First-principles data

| Formula | Space group | System | Method | Remark | Result |
|---|---|---|---|---|---|
| LuNi$_3$Si$_7$ | R$\bar{3}$c | - | GGA-PBE | - | volume per atom 13.8 A^3/atom |
| Cu$_2$GaAlTe$_4$ | I$\bar{4}$ | - | LDA | - | E$_{form}$ -0.19 eV per atom |
| PdNiS$_2$ | Pmm2 | - | PET-OMat-S (machine-learned potential) | without LO-TO splitting | highest optical phonon frequency at Γ 408 cm-1 |
| orthorhombic BaI2 | Pnma | +4.5% biaxial strain in the (001) plane, other dimensions held | PBE0@PBE | - | computed E$_g$^dir 5.313 eV |